DFT results

When RbAg2NbSe4 (space group C2/m) is calculated with DFT-r2SCAN, the ρ is 4.96 g/cm³, the formation energy with respect to competing phases is 35 meV atom⁻¹ and the energy of cohesion is 3.65 eV/atom. When Cr3WO5N (space group P1) is calculated with r2SCAN+U, the ρ is 7.02 g/cm³ and the formation energy with respect to competing phases is 104 meV atom⁻¹. We ran DFT-PBE on TaNbNi2Si2 (space group Pmn21) and found that its ρ is 9.11 g/cm³, its formation energy with respect to competing phases is -1 meV atom⁻¹, its energy of cohesion is 6.34 eV/atom and its D(EF) is 0.62 per eV per atom. When HoMoBS (space group P63mc) is calculated with DFT-PBE, the ρ is 7.96 g/cm³, the formation energy with respect to competing phases is 587 meV atom⁻¹ and the D(EF) is 0.41 per eV per atom. We ran DFT-r2SCAN on MnCrMoO6 (space group P42nm) and found that its ρ is 5.47 g/cm³, its formation energy with respect to competing phases is 18 meV atom⁻¹ and its energy of cohesion is 5.44 eV/atom. When NaLaFeO4 (space group P4/nmm) is calculated with r2SCAN+U+rVV10, the ρ is 5.25 g/cm³, the formation energy with respect to competing phases is 89 meV atom⁻¹ and the D(EF) is 0.27 per eV per atom. When Mg2RhPb (space group Fm-3m) is calculated with DFT-r2SCAN, the ρ is 7.94 g/cm³, the energy of cohesion is 3.05 eV/atom and the D(EF) is 0.45 per eV per atom. We ran DFT-r2SCAN on Pt2MnAl (space group Fm-3m) and found that its ρ is 13.37 g/cm³, its formation energy with respect to competing phases is 75 meV atom⁻¹, its energy of cohesion is 5.41 eV/atom and its D(EF) is 0.33 per eV per atom. When half-Heusler HfPtSn is calculated with DFT-r2SCAN, the ρ is 12.80 g/cm³, the formation energy with respect to competing phases is -231 meV atom⁻¹ and the energy of cohesion is 6.19 eV/atom. We ran rev-vdW-DF2 on Au4P2S6 (space group P-1) and found that its ρ is 6.33 g/cm³. We ran DFT-r2SCAN on germylsodium (space group R3m) and found that its ρ is 2.22 g/cm³, its formation energy with respect to competing phases is 71 meV atom⁻¹ and its energy of cohesion is 2.44 eV/atom. We ran DFT-r2SCAN on Sc2VH6 (space group Immm) and found that its ρ is 3.35 g/cm³, its formation energy with respect to competing phases is 28 meV atom⁻¹, its energy of cohesion is 3.54 eV/atom and its D(EF) is 0.20 per eV per atom. We ran r2SCAN+U on FeTcO4 (space group C2/m) and found that its ρ is 5.73 g/cm³, its formation energy with respect to competing phases is 15 meV atom⁻¹ and its D(EF) is 0.28 per eV per atom. When alpha-tetraphosphorus tetrasulfide is calculated with r2SCAN+D4, the ρ is 2.23 g/cm³ and the formation energy with respect to competing phases is 26 meV atom⁻¹. In experiments on P4S4 (C2/c), the density is 2.26 g/cm³ (α). We ran r2SCAN+rVV10 on K4W2OCl10 (space group I4/mmm) and found that its ρ is 3.43 g/cm³, its formation energy with respect to competing phases is -26 meV atom⁻¹ and its energy of cohesion is 3.97 eV/atom. When LaAlS3 (space group Pnma) is calculated with DFT-PBE, the ρ is 4.32 g/cm³, the formation energy with respect to competing phases is 38 meV atom⁻¹ and the energy of cohesion is 5.00 eV/atom. When Li4Ta2O7 (space group I4/mmm) is calculated with DFT-r2SCAN, the ρ is 5.82 g/cm³ and the energy of cohesion is 5.97 eV/atom. We ran DFT-PBE on CrSi (space group P213) and found that its ρ is 5.49 g/cm³, its formation energy with respect to competing phases is 71 meV atom⁻¹, its energy of cohesion is 4.63 eV/atom and its D(EF) is 1.06 per eV per atom. When CrSi (P213) is measured, the density is 5.38 g/cm³ (B20). We ran rev-vdW-DF2 on POI2Br (space group P-1) and found that its ρ is 3.82 g/cm³ and its formation energy with respect to competing phases is 91 meV atom⁻¹. We ran DFT-PBE on Mn3BeAlSi4 (space group Fdd2) and found that its ρ is 5.12 g/cm³, its formation energy with respect to competing phases is 6 meV atom⁻¹ and its energy of cohesion is 4.49 eV/atom. We ran r2SCAN+rVV10 on Tl2InBr3 (space group P-3m1) and found that its ρ is 6.91 g/cm³, its formation energy with respect to competing phases is 16 meV atom⁻¹ and its energy of cohesion is 2.83 eV/atom. We ran r2SCAN+U+rVV10 on NaTiCl3 (space group Fddd) and found that its ρ is 2.48 g/cm³ and its formation energy with respect to competing phases is 20 meV atom⁻¹. We ran DFT-r2SCAN on GaIrO4 (space group Cmmm) (no spin) and found that its ρ is 8.69 g/cm³, its energy of cohesion is 4.86 eV/atom and its D(EF) is 0.427 per eV per atom. When diaboleite (Pb2Cu(OH)4Cl2) is calculated with r2SCAN+rVV10, the ρ is 5.51 g/cm³, the formation energy with respect to competing phases is 5 meV atom⁻¹ and the energy of cohesion is 3.78 eV/atom. Experiment gives it a density of 5.42 g/cm³ (diaboleite, single crystal, microbalance). When Rb2SiF6 (space group Fm-3m) is calculated with DFT-r2SCAN, the ρ is 3.50 g/cm³, the formation energy with respect to competing phases is -85 meV atom⁻¹ and the energy of cohesion is 4.67 eV/atom. In experiments on it, the density is 3.332 g/cm³ (293 K). We ran DFT-PBE on SrCa5Sn3 (space group P3m1) and found that its ρ is 3.18 g/cm³, its formation energy with respect to competing phases is 53 meV atom⁻¹ and its energy of cohesion is 2.91 eV/atom. We ran DFT-r2SCAN on Li3Y2Ni2Sb3 (space group P3m1) and found that its ρ is 5.67 g/cm³, its formation energy with respect to competing phases is 88 meV atom⁻¹, its energy of cohesion is 3.79 eV/atom and its D(EF) is 0.09 per eV per atom. When germanium disulfide (space group Fdd2) is calculated with DFT-r2SCAN, the ρ is 2.82 g/cm³ and the energy of cohesion is 3.66 eV/atom. Experimentally, it has a density of 2.94 g/cm³ (orthorhombic, single crystal). Experimentally, GeS2 (phase not stated) has a cohesive energy of 3.63 eV per atom (heats of formation). We ran r2SCAN+U on FrFeF3 (space group C2/m) and found that its ρ is 6.26 g/cm³ and its formation energy with respect to competing phases is -10 meV atom⁻¹. We ran r2SCAN+U on manganese(III) fluoride (space group P312) and found that its ρ is 3.90 g/cm³ and its formation energy with respect to competing phases is 34 meV atom⁻¹. When MnF3 (triclinic, distorted rhombohedral, P-1) is measured, the density is 3.66 g/cm³ (powder, X-ray diffraction). We ran DFT-r2SCAN on YCo2 (space group P6/mmm) and found that its ρ is 6.51 g/cm³, its formation energy with respect to competing phases is 23 meV atom⁻¹, its energy of cohesion is 4.64 eV/atom and its D(EF) is 0.26 per eV per atom. We ran r2SCAN+U on LiRuWO6 (space group P-421m) and found that its ρ is 6.71 g/cm³ and its formation energy with respect to competing phases is 27 meV atom⁻¹.